copper vacancy at the aluminum/copper-terminated (20-1) face of CuAl in the C2/m structure, ideal cut, cell with β = 125°
functional: r²SCAN
remark: not checked against measurements; a lower path may exist; a lower form of the defect may exist; another, rearranged cut of this plane is lower; this ideal face wouldn't be stable in equilibrium
Vineyard attempt frequency along [0-10]: 30 THz
size of the imaginary frequency along the reaction coordinate at the transition state, migration along [0-10]: 1.7 THz

Rh vacancy on Si-terminated B20 RhSi(110), ideal cut, lowest-energy termination
functional: r²SCAN
remark: not checked against measurements; a lower path may exist
Vineyard attempt frequency along [001]: 31 THz
size of the imaginary frequency along the reaction coordinate at the transition state, migration along [001]: 3.2 THz

Al adatom on the Al-terminated (112) surface of I4/mmm Al4Ca, ideal cut, lowest-energy termination
functional: r²SCAN
remark: not checked against measurements
Vineyard attempt frequency along [-110]: 36 THz
size of the imaginary frequency along the reaction coordinate at the transition state, migration along [-110]: 1.0 THz

the Si vacancy on Si-terminated C49 ZrSi2(130), ideal cut, lowest-energy termination
functional: r²SCAN
remark: not checked against measurements; this ideal face wouldn't be stable in equilibrium
Vineyard attempt frequency along [001]: 3.3 THz
size of the imaginary frequency along the reaction coordinate at the transition state, migration along [001]: 2.4 THz

Si-site vacancy at the Ni/Si-terminated surface of the MnP-type NiSi(010) slab, ideal cut
functional: r²SCAN
remark: not checked against measurements; its lowest form is 2 × Si vacancy plus Si on Ni's site plus Ni adatom; a lower form of the defect may exist; this ideal face wouldn't be stable in equilibrium
Vineyard attempt frequency across [100]: 130 THz
ν_imag at the saddle point (magnitude), across [100]: 2.3 THz

palladium adatom on a (10-11)-oriented, Pd-terminated surface of Fe2P-structure Pd2Si, ideal cut, lowest-energy termination
functional: r²SCAN
remark: not checked against measurements; the vibrations may not be converged with the k-points; the crystal distorts easily, so it may depend on the cell; may be far off, as the crystal is nearly unstable; the path runs obliquely to this direction
Vineyard attempt frequency across [010]: 1.1 THz

Zr adatom on Al-terminated D023 Al3Zr(112), ideal cut, lowest-energy termination
functional: r²SCAN
remark: not checked against measurements; may include the magnetism of the slab's underside; uses lower magnetic states in which it wasn't relaxed
Vineyard attempt frequency along [-110]: 12 THz
size of the imaginary frequency along the reaction coordinate at the transition state, migration along [-110]: 1.5 THz

Au vacancy on Al-terminated P21/m AuAl(001), ideal cut, lowest-energy termination, cell with β = 92°
functional: r²SCAN
remark: not checked against measurements; its lowest form is Au vacancy plus Al on Au's site plus Au on Al's site; a lower path may exist; may depend on the cell's size; may not be converged with the cell's size; this ideal face wouldn't be stable in equilibrium
Vineyard attempt frequency across [010]: 83 THz
ν_imag at the saddle point (magnitude), across [010]: 0.7 THz